Calculated properties

With DFT (r2SCAN), we obtain for Y6RhSe5 (C2/m) a N_4d(EF) of Y in states/(eV·Y atom) of 0.88, a N_4d(EF) of Rh in states/(eV·Rh atom) of 0.24 and a N_4p(EF) of Se in states/(eV·Se atom) of 0.076.

With DFT (r2SCAN), we obtain for Sr2Pd3In (P6_3/mmc) a N_4d(EF) of Sr in states/(eV·Sr atom) of 0.44, a N_4d(EF) of Pd in states/(eV·Pd atom) of 0.19, a N_5s(EF) of In in states/(eV·In atom) of 0.057 and a N_5p(EF) of In in states/(eV·In atom) of 0.80.